formula; space group; theory; direct optical absorption onset E_onset at 1 μm⁻¹ [eV]; calculated onset–gap separation (E_onset − E_gap) [eV]; direct optical absorption onset E_onset at 10 μm⁻¹ [eV]; 589 nm absorption coefficient due to k-conserving transitions [per μm]; ideal solar cell efficiency η (thickness L = 0.5 μm, direct absorption) [%]
C2H8Cl6CuNZr; P21/c, no. 14; r²SCAN+rVV10 shifted to the HSE06 gap; 3.66; 0.00; 3.78; 0.00; 0.7
AgAl11O17; Ama2; r²SCAN shifted to the HSE06 gap; 5.64; 0.73; 6.76; 0.00; 0.0
TeSO5; P-1, no. 2; r²SCAN+rVV10 shifted to the HSE06 gap; 5.04; 0.08; 5.15; 0.00; 0.0
ordered MnBr1.5Cl0.5; C2/m, no. 12; r²SCAN+U+rVV10 shifted to the HSE06 gap; 4.99; 0.87; 5.60; 0.00; 0.0
NiPtF6; R-3, no. 148; r²SCAN+U shifted to the HSE06 gap; 4.58; 0.20; 4.81; 0.00; 0.0
Co7O2(AsO6)(AsO4); Imma, no. 74; r²SCAN+U shifted to the HSE06 gap; 3.82; 0.88; 4.34; 0.00; 0.8
MgWO4 (magnesium wolframate); C2/c, no. 15; r²SCAN shifted to the HSE06 gap; 5.27; 0.12; 5.36; 0.00; 0.0
C11H12O3; C2; r²SCAN+rVV10 shifted to the HSE06 gap; 4.00; 0.34; 4.37; 0.00; 0.0
RbIn2CrF6; Pnnm, no. 58; r²SCAN+U shifted to the HSE06 gap; 4.02; 0.23; 4.89; 0.00; 0.0
Li2SrI4; C2/m, no. 12; r²SCAN+rVV10 shifted to the HSE06 gap; 5.21; 0.17; 5.61; 0.00; 0.0
C26H16N6; P-1, no. 2; r²SCAN+rVV10 shifted to the HSE06 gap; 2.80; 0.03; 4.16; 0.00; 5.5
CsRhMo2O8; C2/m, no. 12; r²SCAN shifted to the HSE06 gap; 3.17; 0.15; 3.78; 0.00; 2.8
Ag3In(IO3)6; P-1; r²SCAN shifted to the HSE06 gap; 3.91; 0.21; 4.41; 0.00; 0.2
Th2Ta6O19; P63/mcm, no. 193; r²SCAN shifted to the HSE06 gap; 5.07; 0.25; 5.45; 0.00; 0.0
RbBrF6 (rubidium hexafluoridobromate(V)); R-3, no. 148; r²SCAN shifted to the HSE06 gap; 5.26; 0.04; 5.26; 0.00; 0.0
Ba2Co(OH)6; P21/c, no. 14; r²SCAN+U shifted to the HSE06 gap; 5.68; 0.91; 6.40; 0.00; 0.0
PbMgMn2F8; Cmmm, no. 65; r²SCAN+U shifted to the HSE06 gap; 5.40; 0.32; 6.24; 0.00; 0.0
Ge2Br3F; C2/m; r²SCAN+rVV10 shifted to the HSE06 gap; 3.48; 0.20; 3.93; 0.00; 1.3
ZnCr3O(PO4)3; P21/m; r²SCAN+U shifted to the HSE06 gap; 3.75; 0.19; 5.39; 0.00; 0.5
CrW3O12; P1; r²SCAN shifted to the HSE06 gap; 3.11; 0.12; 3.40; 0.00; 3.5
SrZnF4; P21/c, no. 14; r²SCAN shifted to the HSE06 gap; 8.15; 1.19; 8.64; 0.00; 0.0
C13H13NOS; Pc, no. 7; r²SCAN+rVV10 shifted to the HSE06 gap; 4.41; 0.11; 4.67; 0.00; 0.0
Rb2CuV2O4(PO4)2; P21/c, no. 14; r²SCAN shifted to the HSE06 gap; 4.36; 0.21; 5.00; 0.00; 0.0
Rb2ZnNp3O12; C2/m, no. 12; r²SCAN shifted to the HSE06 gap; 2.90; 0.00; 4.23; 0.00; 1.7